Simulation summary

We ran LC-ωPBE on CdEr2S4 (Fd-3m) (on the r2SCAN structure) (remark: 4f levels left out) and found that its calculated E_gap is 6.96 eV. In experiments on it, the band gap is 1.8 eV (spinel).
When S4TaTl3 (I-43m) is calculated with r2SCAN+D4, the calculated E_gap is 2.88 eV. Experiment gives it a band gap of 2.6 eV.